Ag at the Σ11 (113)[1-10] symmetric tilt grain boundary in fcc Cu, substituting for Cu, 4.72 solute atoms per nm²
functional: r²SCAN
minimum Ag-Cu distance: 2.52 angstrom
q_Bader(Ag solute): -0.15 e
solute-induced expansion normal to the boundary (relative to the clean boundary): 0.19 angstrom